Calculated properties

With the study of a defect (r²SCAN+rVV10, against HSE06's band edges), we obtain for interstitial Co (Co$_{\mathrm{i}}$) in SbAs$_3$Te$_6$ (P2$_1$/m) a defect's formation energy in mid-gap, under the growth that favours it of 1.50 eV and an interstitial's formation energy in mid-gap, from its element of 0.34 eV. Calculations on the (110) surface of TiCoPt (I4mm) with r2SCAN yield a surface energy of 1.9 J/m2. Calculations on BaLaCuTe$_3$(101) (Pnma) with r²SCAN+rVV10 yield a surface energy of 0.5 J/m2. Calculations on beryllium aluminum oxide (Pnma) with DD-RSH-CAM yield a theoretical excess of the least direct gap over the band gap by DD-RSH-CAM of 0.00 eV. Calculations on the (0001) surface of MgGeTeO6 (P312) with r²SCAN+rVV10 yield an ionization energy of 7.0 eV. With r2SCAN, we obtain for Ag6ZnAl (P-6m2) a shear modulus of 25 GPa and a Young's modulus of 69 GPa. With r²SCAN+U, we obtain for In$_7$GeV$_8$O$_{28}$ (P1) a largest atomic moment of 1.31 μB, a magnetisation of 0.00 T and a lead of parallel spins over the best other order of -7 meV per magnetic atom. With a hydrogen-like model (on r²SCAN's band mass), we obtain for Sr on Sc's site in Sc2Se3 (Fddd) (remark: a hydrogen-like estimate) a defect's acceptor level, above the valence-band top of 0.01 eV and a defect's deepest level, from the nearer band edge of 0.01 eV. Calculations on AgS$_2$ (Pa$\bar{3}$) with r2SCAN yield a shear modulus of 21 GPa and a Young's modulus of 57 GPa. With r2SCAN, we obtain for the (-121) surface of Ni6O7 (P-1) a surface energy of 1.0 J/m2. With r²SCAN+rVV10, we obtain for Ag$_2$HgGeS$_4$(011) (Pc) a surface energy of 0.4 J/m2. With an optimally tuned hybrid (PBE-based, with a spin-orbit correction), we obtain for BiTaO4 (P-1) a theoretical excess of the least direct gap over the band gap, by the optimally tuned hybrid of 0.01 eV. Calculations on AgZnGaTe$_3$ (I$\bar{4}$2d) with r²SCAN+rVV10, averaged at 300 K yield a mean hole mass of 0.53 mₑ. With r2SCAN, we obtain for Sc$_2$PtSi$_3$ (P2$_1$/m) a formation energy of -0.9 eV/atom. Calculations on arsenic pentaselenide(011) (Fdd2) with r2SCAN (remark: perhaps lowered by a distortion) yield a surface energy of 0.2 J/m2. Calculations on Y$_2$Ti$_3$O$_9$ (Pnma) with r2SCAN yield a formation energy of -3.5 eV/atom. With r2SCAN, we obtain for TiRuO$_4$ (Cmmm) a shear modulus of 110 GPa and a Young's modulus of 288 GPa. With rev-vdW-DF2, we obtain for BiSb$_2$Te$_3$ (P$\bar{3}$m1) a volume of 33 Å³/atom. With r²SCANh, we obtain for Mg4VO5 (I4/m) a net magnetic moment of 0.0 μB/atom. With r²SCAN, from the Fermi surface, we obtain for ZrCoGa (P$\bar{6}$2m) a mean plasma frequency of 2.49 eV. Calculations on CrSeCl (Pmmn) with r²SCAN+rVV10 yield a formation energy of -1.2 eV/atom. Calculations on Ca$_3$Se$_2$Cl$_2$ (R$\bar{3}$m) with r²SCAN+U ΔSCF, scaled to measurement yield an estimated energy of Ce³⁺'s lowest 4f-5d absorption of 2.76 eV. With r²SCAN+U, we obtain for NiSn(BO$_3$)$_2$ (P2/c) a shear modulus of 94 GPa and a Young's modulus of 240 GPa. Calculations on lithium tetrabromopalladate(II) (Cmce) with HSE06 yield a theoretical least direct gap of 2.28 eV.